formula & case & functional & remark & d_NN(Au–C) at q = +1 [angstrom] & d_NN(Au–C) at q = -1 [angstrom] \\
\hline
diamond (C) & Au_i & r2SCAN & the guest may have taken a host atom's site; this charge state isn't settled & 1.90 & 1.86 \\